DFT results

formula  symmetry  case  theory  result
SrMg2Si2  I4/mmm  -  PBEsol  wavenumber of the lowest-lying optical phonon at the Brillouin zone centre (negative if imaginary) 123.9 cm⁻¹; ab-plane electron-phonon resistivity at 300 K 38.06 μΩ·cm; c-axis electron-phonon resistivity at 300 K 30.67 μΩ·cm; electron-phonon coupling strength λ 0.308; electron mean free path λ (300 K) 8.473 nm
Ba2CdO3  Immm  -  PBEsol  wavenumber of the lowest-lying optical phonon at the Brillouin zone centre (negative if imaginary) -137.6 cm⁻¹; one-third of the trace of the high-frequency dielectric tensor 5.021; long-wavelength index of refraction (isotropic average) 2.241
distrontium copper trioxide  Immm  -  PET-MAD-S 1.6 (machine-learned potential)  wavenumber of the lowest-lying optical phonon at the Brillouin zone centre (negative if imaginary) 119.9 cm⁻¹
boron bromide  P63/m  2 GPa  vdW-DF-cx  wavenumber of the lowest-lying optical phonon at the Brillouin zone centre (negative if imaginary) 50.42 cm⁻¹
ordered Al0.5In0.5Sc  Pmmm  -  r2SCAN  wavenumber of the lowest-lying optical phonon at the Brillouin zone centre (negative if imaginary) 130.4 cm⁻¹; electron-phonon coupling strength λ 0.230; electron mean free path λ (300 K) 6.303 nm
TaNb2W3  P4/mmm  -  PBEsol  wavenumber of the lowest-lying optical phonon at the Brillouin zone centre (negative if imaginary) 72.18 cm⁻¹
potassium hexafluorotantalate(V)  P42/mcm  constrained to the AgTaF6 lattice  r2SCAN  wavenumber of the lowest-lying optical phonon at the Brillouin zone centre (negative if imaginary) -74.60 cm⁻¹; one-third of the trace of the high-frequency dielectric tensor 2.140; long-wavelength index of refraction (isotropic average) 1.463; Δn (n_e − n_o) 0.009
Hf3Sn  Pm-3m  -  PBEsol  wavenumber of the lowest-lying optical phonon at the Brillouin zone centre (negative if imaginary) 121.4 cm⁻¹
Ca2AuPd  Fm-3m  -  HSEsol  wavenumber of the lowest-lying optical phonon at the Brillouin zone centre (negative if imaginary) 51.01 cm⁻¹
Sc2AlN3  Immm  -1.5% uniaxial strain parallel to [001]  r2SCAN  wavenumber of the lowest-lying optical phonon at the Brillouin zone centre (negative if imaginary) -95.79 cm⁻¹
ordered TiS1.25Te0.75  P3m1  +2.4% uniaxial strain parallel to [11-20]  r²SCAN+D3(BJ)  wavenumber of the lowest-lying optical phonon at the Brillouin zone centre (negative if imaginary) 15.37 cm⁻¹
ThSe2Cl2  C2/m  biaxially strained by +1.5% in the (001) plane  rVV10  wavenumber of the lowest-lying optical phonon at the Brillouin zone centre (negative if imaginary) 38.98 cm⁻¹
Sr2RuZnO6  I4/m  -  PBEsol  wavenumber of the lowest-lying optical phonon at the Brillouin zone centre (negative if imaginary) 36.59 cm⁻¹
TiMoS4  R3m  -2.4% strain along the [1-100] axis, no transverse cell relaxation  rVV10  wavenumber of the lowest-lying optical phonon at the Brillouin zone centre (negative if imaginary) 32.06 cm⁻¹
rutile GeO2  P42/mnm  +1.5% shear strain between [001] and [110]  rigid-ion Morse (force field)  wavenumber of the lowest-lying optical phonon at the Brillouin zone centre (negative if imaginary) 216.6 cm⁻¹
gallium orthovanadate  I-4  -  PET-OMAD-S (machine-learned potential)  wavenumber of the lowest-lying optical phonon at the Brillouin zone centre (negative if imaginary) 80.13 cm⁻¹